Q: What does DFT (PBE) give for Si₄SnGe₃ (No. 6)?
A: The density is 3.986 g/cm³, the mean distance to the nearest neighbour is 2.426 Å, the lattice constant a is 7.008 Å, the lattice constant b is 4.038 Å, the lattice constant c is 7.018 Å and the β of the conventional cell is 109.7 °.

Task: estimate the MACE-MPA-0 (machine-learned potential) result for the (010) Pd₅PtGe₃ surface (No. 38) (11.5-Å-thick slab).
Answer: surface energy 1.2 J/m2

Task: estimate the DFT (PBEsol) result for the (112̄0) MgBC surface (No. 187) (5.7-Å-thick slab).
Answer: density of states within about 0.2 eV of the Fermi level 0.277 states/eV per atom

Task: estimate the DFT (PBEsol) result for a (11-20) film of InN (about 7 Å thick, with Ga for the outermost In).
Answer: computed band gap 0.9 eV

Q: What does DFT (PBE) give for a neutral Ge vacancy in GeSiO4 (Cmmm) (24-atom cell) (remark: doubtful: the moment doesn't fit the electron count, so bands are partly filled on this k-mesh)?
A: The net spin moment of the cell is 3.53 μB and the largest spin moment on one atom is 0.514 μB.

Q: What does DFT (PBE) give for the (112̄0) CuPt-ordered Ga₂PAs surface (4.0-Å-thick slab)?
A: The mean distance to the nearest neighbour is 2.351 Å, the distance between the film's outermost nuclei is 2.613 Å and the shortest distance between two atoms is 2.313 Å.

Q: What does DFT (r2SCAN) give for Sr₂ZrTiO₆ (No. 87)?
A: The volume is 13 Å³/atom.

Task: estimate the DFT (PBEsol) result for the (001) clinoenstatite-type MgGeO₃ surface (5.1-Å-thick slab).
Answer: surface energy 1.2 J/m2